Simulation summary

A ruthenium-on-carbon substitution (RuC) in 3C-SiC (neutral defects at 1e20 cm⁻³) was studied in HSE06 (partly with r2SCAN force constants) + T-matrix and Boltzmann transport (remark: the same calculation in r2SCAN missed its lab check; may not be converged in the phonon mesh; from a small supercell, whose images affect the defect strongly), where its lattice thermal conductivity κL at 200 K equals 252 W/(m K), its lattice thermal conductivity κL at 400 K equals 168 W/(m K) and its lattice thermal conductivity κL at 600 K equals 127 W/(m K).
Within PBEsol (partly with r2SCAN force constants) + T-matrix and Boltzmann transport, Mo on C's site in C (Fd-3m) (charge +1, 1 unpaired electron, no free-carrier scattering, 1e20 defects/cm³) (remark: the same calculation in r2SCAN missed its lab check on dopants that give free carriers; leaves out scattering by the defect's spin or reorientation; rough, as its electronic state depends on the k-points; sensitive to a small gap between the defect's levels) is found to have a lattice thermal conductivity κL at 200 K of 303 W/(m K), a lattice thermal conductivity κL at 400 K of 336 W/(m K) and a lattice thermal conductivity κL at 600 K of 329 W/(m K).
Interstitial Na in wurtzite AlN (P63mc) (charge +1, no free-carrier scattering, 1e20 defects/cm³, averaged over directions) was studied in PBEsol (partly with r2SCAN force constants) + T-matrix and Boltzmann transport (remark: the same calculation in r2SCAN missed its lab check on dopants that give free carriers; the defect's scattering is probably a little low), where its lattice thermal conductivity κL at 200 K equals 315 W/(m K), its lattice thermal conductivity κL at 400 K equals 139 W/(m K) and its lattice thermal conductivity κL at 600 K equals 92.3 W/(m K).
Within r2SCAN + T-matrix and Boltzmann transport, a magnesium-on-germanium substitution (MgGe) in zinc-blende GeSi (ordered host, 1×10²⁰ defects per cm³ in charge state -2, excluding free-carrier scattering) (remark: this method missed its lab check on dopants that give free carriers; the change in the bonds probably reaches beyond the atoms calculated; the real, disordered material conducts heat much less well) is found to have a lattice thermal conductivity κL at 200 K of 71.3 W/(m K), a lattice thermal conductivity κL at 400 K of 42.6 W/(m K) and a lattice thermal conductivity κL at 600 K of 32.0 W/(m K).
Au on Ga's site in zinc-blende GaAs (F-43m) (charge -2, no free-carrier scattering, 1e20 defects/cm³) was studied in HSE06 (partly with r2SCAN force constants) + T-matrix and Boltzmann transport (remark: the same calculation in r2SCAN missed its lab check on dopants that give free carriers; the defect's scattering is probably a little low; from a small supercell, whose images affect the defect strongly), where its lattice thermal conductivity κL at 200 K equals 30.6 W/(m K), its lattice thermal conductivity κL at 400 K equals 18.2 W/(m K) and its lattice thermal conductivity κL at 600 K equals 13.0 W/(m K).
The lithium interstitial (Li_{i}) in rhombohedral ZnInGaO4 (R3m) (ordered approximant, 1e20 defects/cc, each with charge +1, excl. free-carrier scattering, directional avg.) was studied in HSE06 (partly with r2SCAN force constants) + T-matrix and Boltzmann transport (remark: the same calculation in r2SCAN missed its lab check on dopants that give free carriers; the defect's scattering is probably a little low; the real, disordered material conducts heat much less well), where its lattice thermal conductivity κL at 200 K equals 37.0 W/(m K), its lattice thermal conductivity κL at 400 K equals 16.1 W/(m K) and its lattice thermal conductivity κL at 600 K equals 10.3 W/(m K).
Within HSE06 (partly with r2SCAN force constants) + T-matrix and Boltzmann transport, a sodium-on-aluminum substitution (NaAl) in α-Al2O3 (R-3c) (charge state -2, free-carrier scattering neglected, defect concentration 1 × 10²⁰ cm⁻³, directionally averaged) (remark: the same calculation in r2SCAN missed its lab check on dopants that give free carriers; the defect's scattering is probably a little low) is found to have a lattice thermal conductivity κL at 200 K of 57.3 W/(m K), a lattice thermal conductivity κL at 400 K of 23.1 W/(m K) and a lattice thermal conductivity κL at 600 K of 15.2 W/(m K).
Within r2SCAN + T-matrix and Boltzmann transport, a platinum-on-magnesium substitution (PtMg) in cubic MgO (Fm-3m) ([defect] = 1×10²⁰ cm⁻³, q = +2, ignoring scattering from mobile carriers) (remark: this method missed its lab check on dopants that give free carriers; the defect's scattering is probably a little low) is found to have a lattice thermal conductivity κL at 200 K of 47.5 W/(m K), a lattice thermal conductivity κL at 400 K of 28.2 W/(m K) and a lattice thermal conductivity κL at 600 K of 19.3 W/(m K).
The oxygen interstitial (O_{i}) in beta-Si3N4 (charge state -2, free-carrier scattering neglected, defect concentration 1 × 10²⁰ cm⁻³, directionally averaged) was studied in HSE06 (partly with r2SCAN force constants) + T-matrix and Boltzmann transport (remark: the same calculation in r2SCAN missed its lab check on dopants that give free carriers; the defect's scattering is probably a little low; this method makes the pure crystal's conductivity far too high), where its lattice thermal conductivity κL at 200 K equals 171 W/(m K), its lattice thermal conductivity κL at 400 K equals 84.8 W/(m K) and its lattice thermal conductivity κL at 600 K equals 58.0 W/(m K).
Zirconium at a substitutional site (ZrGe) in diamond-cubic Ge (neutral, Zr relaxed off-center, defect concentration 1 × 10²⁰ cm⁻³) was studied in PBEsol (partly with r2SCAN force constants) + T-matrix and Boltzmann transport (remark: the same calculation in r2SCAN missed its lab check; from a small supercell, whose images affect the defect strongly; the host's gap nearly or wholly closes in this functional), where its lattice thermal conductivity κL at 200 K equals 33.2 W/(m K), its lattice thermal conductivity κL at 400 K equals 19.7 W/(m K) and its lattice thermal conductivity κL at 600 K equals 14.0 W/(m K).